OsAl (Pm-3m), free-standing 1.95 nm thick (100) film, 13 atomic layers, both faces Al-terminated, 300 K, current along [010] by RPBE on rescaled r²SCAN geometries (remark: not checked against measurements) → conductance per unit width in the ballistic limit 25.7 G₀/nm, ballistic conductance per unit cross-sectional area 1.01 ×10¹⁵ S/m², ballistic conductance per area normalized to the bulk value 0.820, (σ/τ)/(σ/τ)_bulk at equal constant τ 0.730
interstitial O in amorphous In-Ga-Zn oxide (In:Ga:Zn = 3:1:1), mean over sites by HSE06 (relaxed in HSE06) (remark: a learned potential made the glass; not checked against measurements; it may sooner change its charge at most sites; a lower hop is often missed) → lowest single-hop barrier (charge -2, the spare oxide ion moves on) 0.90 eV, lowest single-hop barrier (charge 0, the O-O bond passes to another pair of O) 1.42 eV
N_O near the a-Al2O3/a-InGaZn4O7 interface, at a depth of 0.3 Å in amorphous Al2O3 from interface 1, with 1 Al, 1 Ga and 2 Zn nearest neighbors by DFT-HSE06 (remark: one site in one model; a metastable level; includes a wider rearrangement of the stack; not converged with the cell's size; this method missed its lab check; includes rebonding) → configuration coordinate displacement ΔQ for the +1/0 transition 19.4 amu^½ Å
Zr diffusion along the coincidence interface of Cu(001) with TiN(001), near-coincidence 13:9 cell, rotated through 33.7°, TiN layer under 1.5% and 1.5% in-plane strain by DFT-PBEsol (remark: the same calculation in r2SCAN missed its lab check; an idealized interface) → segregation energy referenced to the solute's lowest-energy site in bulk Cu (negative values favor segregation) -1.43 eV
F⁻-induced Si-N bond rupture with NH4⁺ present in the Si(CH3)2(NH2)-NHSiH3 cluster model of SiCN in aqueous media, explicit solvation by 3 extra waters, 1 molar etchant in preassociated form, associative channel by PBE0-D3(BJ)/SMD//B3LYP-D4 (remark: this method missed its lab check; the change with temperature is unreliable; ωB97M-V's Si-N barriers are far below those from measured etch rates) → common logarithm of the transition-state theory (TST) rate per bond per second with 1 molar pre-associated etchant at 80 °C 1.9
F_i in a-In-Ga-Zn-O (In:Ga:Zn = 2:1:1), at a site where it sits at charge -1 as a fluoride ion, F bonded to In at 2.14 Å, Zn at 2.26 Å and Ga at 2.30 Å, EF at the CBM, referenced to ½F2 by DD-PBE0 (remark: a learned potential made the glass; not checked against measurements; one site in one model; includes a lasting rearrangement of the glass) → E_f (q = -1) -3.42 eV
gaseous SnMe2(OH), name: hydroxodimethyltin by binary-encounter-Bethe (BEB) theory on G0W0 levels//ωB97X-D3(BJ) (remark: not checked against measurements) → total ionization cross section at an incident electron energy of 50 eV 12.4 Å², total ionization cross section at an incident electron energy of 70 eV 12.9 Å², total ionization cross section at an incident electron energy of 100 eV 12.3 Å², total ionization cross section at an incident electron energy of 200 eV 9.61 Å², total ionization cross section at an incident electron energy of 500 eV 5.56 Å², total ionization cross section at an incident electron energy of 1000 eV 3.35 Å²
H3O⁺-mediated Si–N hydrolysis in the SiN_x cluster model Si(OH)3-NHSiH3 in aqueous acid, no extra explicit waters, [etchant] = 1 mol/L, by an associative mechanism by ωB97M-V/SMD//B3LYP-D4 (remark: this method missed its lab check; no saddle was found, so a constrained structure stands in for it; with so few waters the separated reactants lie too high, so the etchant seems too reactive) → relative Gibbs energy of TS1 (Si-O formation, 25 °C, separated reactants taken as zero) -25.5 kJ/mol